Computed values

We ran r²SCAN on triclinic ordered Hf0.875Zr0.125O2 [P1] (remark: signs depend on the cell's orientation) and found that its electro-optical coefficient r31 is -4.87 pm/V, its electro-optical coefficient r32 is 4.77 pm/V, its electro-optical coefficient r61 is -3.16 pm/V, its electro-optical coefficient r62 is 3.09 pm/V, its electro-optical coefficient r12 is -2.44 pm/V and its electro-optical coefficient r21 is 2.19 pm/V.
When monoclinic K2SmP2S7 [C2] is calculated with r2SCAN and r2SCAN+rVV10 (remark: signs depend on the cell's orientation), the electro-optical coefficient r43 is -0.26 pm/V and the electro-optical coefficient r63 is 0.12 pm/V.
We ran r²SCAN on Li2CdGeS4 [Pmn21] (remark: signs depend on the cell's orientation) and found that its electro-optical coefficient r33 is -1.97 pm/V, its electro-optical coefficient r23 is 1.36 pm/V, its electro-optical coefficient r51 is 1.02 pm/V, its electro-optical coefficient r42 is 0.86 pm/V and its electro-optical coefficient r13 is 0.81 pm/V.
When monoclinic Cu2ZnSiTe3S [Cm] is calculated with r²SCAN (remark: signs depend on the cell's orientation), the electro-optical coefficient r31 is 1.38 pm/V, the electro-optical coefficient r21 is 0.75 pm/V, the electro-optical coefficient r11 is 0.74 pm/V and the electro-optical coefficient r62 is 0.60 pm/V.